Computed values

1. rhombohedral In₂Al₃As₃Sb₂ in R3m, no. 160: optB88-vdW (remark: doubtful: it includes the strain energy of another functional's geometry) ΔH_f -0.28 eV/atom
2. tetragonal V₃NbRu₂ in P4/mmm, no. 123: r2SCAN+SOC ΔH_f -0.24 eV/atom
3. tetragonal Ti₄TaRu₃Al₂ in P4mm, no. 99: hybrid DFT (HSE06) (remark: doubtful: it includes the strain energy of another functional's geometry) ΔH_f -0.60 eV/atom
4. hexagonal potassium lanthanum sulfide in P6₃/mmc, no. 194: DFT (LDA) ΔH_f -2.01 eV/atom
5. trigonal CdHg₂Se₃ in P3m1, no. 156: r2SCAN+D3(BJ) (remark: doubtful: it includes the strain energy of another functional's geometry) ΔH_f -0.39 eV/atom
6. triclinic AgCuCdGeSeS₃ in P1, no. 1: r2SCAN+rVV10 ΔH_f -0.48 eV/atom
7. tetragonal YLuHgO₂ in I4mm, no. 107: optPBE-vdW ΔH_f -2.66 eV/atom
8. Ba2CaTe3 in P-3m1: DFT (LDA) (remark: doubtful: it includes the strain energy of another functional's geometry) ΔH_f -1.73 eV/atom
9. rhombohedral Nb₂AuC in R3̄m, no. 166: hybrid DFT (HSE06) ΔH_f -0.51 eV/atom
10. tetragonal Sc₄AgAl₃ in I4/mmm, no. 139: DFT-PBEsol ΔH_f -0.42 eV/atom
11. CsBa2O6At in R-3: LAK (remark: doubtful: it includes the strain energy of another functional's geometry) ΔH_f -1.85 eV/atom
12. orthorhombic Ag₂GeSiTe₄ in Fmm2, no. 42: DFT (r2SCAN) ΔH_f -0.04 eV/atom
13. TiBiSe2 in P-6m2: DFT (LDA) ΔH_f -0.83 eV/atom
14. orthorhombic Nb₄N₃ in Cmmm, no. 65: DFT (r2SCAN) ΔH_f -1.09 eV/atom
15. orthorhombic ordered Zn₀.₂₅Hg₀.₇₅S in Amm2, no. 38: PET-OMAD-S (machine-learned potential) ΔH_f -0.30 eV/atom
16. SnC2N2Te2 in P-1: rev-vdW-DF2 (remark: doubtful: it includes the strain energy of another functional's geometry) ΔH_f 0.38 eV/atom